Calculated properties

Within r2SCAN+rVV10, Cu2TiO6Se (P-1, No. 2) is found to have an energy of formation of -1.54 eV/atom.
HfCrSn2 (Immm) was studied in r2SCAN, where its density equals 9.54 g/cm³, its energy above competing phases equals 75 meV/atom, its cohesive energy equals 4.21 eV/atom and its states at Fermi level equals 0.48 per eV per atom.